First-principles data

Within HSE06-D3(BJ)//r²SCAN+rVV10, the reaction Si(SiH3)4(g) → Si(SiH3)3* + SiH3* (dissociative adsorption) at the two atoms of one dimer (bare Si and bare Si) on otherwise H-covered Si(001)-2×1 (2.36 nm² cell) (remark: its k-points omit Γ, so the gap may be too wide) is found to have a calculated thin-slab band gap including surface states before the reaction of 1.55 eV, an energy of the slab's highest occupied state with respect to vacuum prior to reaction of -5.34 eV, a vacuum-referenced LUMO level of the slab prior to the reaction of -3.79 eV, a calculated HOMO–LUMO gap of the thin slab at the TS (including surface states) of 1.14 eV and a calculated final-state thin-slab band gap (products adsorbed, surface states included) of 2.40 eV.
Within rev-vdW-DF2, an ordered monolayer of the phosphonic acid C2H7O3P (R-PO(OH)2 → RPO3H* + ½ H2, R = ethyl) on bare (111)-oriented nickel surface (surface density 4.81 molecules per nm², 1 in each cell) (remark: this kind of calculation missed its lab check) is found to have a monolayer thickness d between the uppermost atoms of the uncoated substrate and of the molecules, neglecting H of 5.5 Å.
gaseous AlCl2(Me-amd) (name: dichloro(N,N'-dimethylacetamidinato)aluminium) was studied in G0W0@ωB97X-D3(BJ)//ωB97X-D3(BJ) (remark: not checked against measurements), where its binding energy of occupied level 2 counted down from the HOMO, degenerate levels counted once equals 10.9 eV, its binding energy of occupied level 3 counted down from the HOMO, degenerate levels counted once equals 11.2 eV, its binding energy of occupied level 4 counted down from the HOMO, degenerate levels counted once equals 11.3 eV, its binding energy of occupied level 5 counted down from the HOMO, degenerate levels counted once equals 11.3 eV, its binding energy of occupied level 6 counted down from the HOMO, degenerate levels counted once equals 12.1 eV and its binding energy of occupied level 7 counted down from the HOMO, degenerate levels counted once equals 12.2 eV.
Within ωB97X-D3(BJ), the gas-phase ligand exchange between Ta(N(CH3)2)5 and Si2H6 yielding Ta(N(CH3)2)4(SiH3) and SiH3N(CH3)2 is found to have a length of the new tantalum–silicon bond in the first reaction product of 2.64 Å, a Mayer bond index for the Ta-Si bond formed in the first product of 0.95, a Hirshfeld charge of Ta in the first product of 0.61 e, an interatomic distance R(Si-N) of the newly created bond in the second product of 1.72 Å, a Mayer bond order of the second product's new silicon–nitrogen bond of 1.11 and a Hirshfeld atomic charge of Si in the second reaction product of 0.34 e.
An O atom (bonded to 3 In; 2.66 Å from the defect) at an O vacancy with one H 3.0 Å away (charge -1; as H on metal; the missing O was bonded to 1 Ga and 2 Zn; the metals nearest to the vacant site are Ga at 1.6 Å, Zn at 1.7 Å, Zn at 2.0 Å, Zn at 3.0 Å and Zn at 3.2 Å) in a-In–Ga–Zn–O with cation ratio In:Ga:Zn = 5:1:3 was studied in r2SCAN meta-GGA (remark: such values missed their lab check; a learned potential made the glass; it may ionize in a larger cell; metals trap two of the electrons, and in HSE06 such forms are almost never as stable as charge +1), where its ¹⁷O C_Q equals 4.72 MHz and its asymmetry ηQ of the quadrupole coupling tensor equals 0.73.
Within r2SCAN meta-GGA, Si on Ga's site at the Ga core of the perfect 60° dislocation in GaAs (space group F-43m) (Burgers vector 1/2⟨110⟩, line along ⟨110⟩, glide plane (111), core structure: glide set, with a 5/7 ring and a single period, one defect per 16.0 Å of line) is found to have a nearest-neighbour distance of Si in the bulk, charge state +1 of 2.40 Å and a Löwdin charge of Si in the bulk, charge state +1 of 0.38 e.
C on Al's site next to Si on Al's site in alpha-Al2O3 (space group R-3c) (in its lowest form at each charge) was studied in HSE06 hybrid DFT (remark: not checked against measurements), where its ΔV_rel (q = +1, EF = EV) equals -4.1 Å³ and its relaxation volume in charge state +1 with the Fermi level at the conduction band minimum equals 4.1 Å³.
A F-on-O substitution paired with a P-on-Si substitution in zircon-type ZrSiO4 (charge -1, spin 1/2, about C1 symmetry, nucleus: Zr with 1 F at 2.10 Å and 7 O at 2.17 to 2.33 Å, 3.47 Å from the atom with the most spin) was studied in DD-PBE0 on HSE06 geometries (remark: this charge is never the stable one), where its spin density integrated over the atom's Voronoi cell equals 0.251 electrons.
The band of the C-H stretch of CH3 bonded to N (mixed with the antisymmetric C-H stretch of CH3 bonded to N; the higher in wavenumber of 2 such; 2 modes per cell) at the reacting site after the step SiMe3(NMe2) → SiMe3* + NMe2* on Al(111) with no preadsorbed species (lateral cell size 1.1 nm²) was studied in DFT (PBEsol) (remark: the product may have lower forms), where its average length of the stretching bonds equals 1.112 Å.
The band of the O-H stretch of hydrogen-bonded OH bonded to Si (the higher in wavenumber of 2 such; one mode per cell) at the reacting site before the step (O)2Hf(NEtMe)2* + H2O → (O)2Hf(NEtMe)(OH)* + HNEtMe (earlier: Hf(NEtMe)4 binds at O-H and loses NEtMe as HNEtMe, then the grafted group loses NEtMe as HNEtMe to another O-H) on a-SiO2 terminated by OH at an areal density of 4.1 nm⁻² (lateral cell size 1.5 nm²) was studied in DFT (PBEsol) (remark: such values missed their lab check in r2SCAN+rVV10; one small patch, and a learned potential made the glass), where its harmonic frequency equals 3371 1/cm.
A Zn atom (neighbours O at 1.95 and 2.05 Å; nearest metal Zn at 2.89 Å; 1.87 Å from the defect) with the most spin in its sphere at an O vacancy holding one H (charge 0; as H on metal; the missing O was bonded to 1 In and 2 Zn; nearest metals Zn at 1.9 Å, In at 2.2 Å, Zn at 2.2 Å, In at 2.8 Å and Zn at 3.1 Å) in a-In–Ga–Zn–O with cation ratio In:Ga:Zn = 2:1:3 was studied in r2SCAN meta-GGA (remark: not checked against measurements; a learned potential made the glass; it may ionize in a larger cell; the isotropic part lacks core polarization; this form is never the stable one in HSE06), where its isotropic ⁶⁷Zn hyperfine coupling constant equals 765 MHz, its smallest-magnitude principal component of the zinc-67 hyperfine interaction equals 756 MHz, its principal value of A(⁶⁷Zn) with the second-largest magnitude equals 757 MHz and its ⁶⁷Zn HFC tensor principal value of greatest magnitude equals 782 MHz.
Within DD-PBE0 on HSE06 geometries, a C-on-N substitution paired with a S-on-N substitution in cubic BN (charge state +1, total spin 1/2, point group approx. Cs) is found to have a total net spin on boron atoms of 0.22 electrons, a total net spin on carbon atoms of 0.35 electrons, a total net spin on nitrogen atoms of 0.34 electrons and a total net spin on sulfur atoms of 0.09 electrons.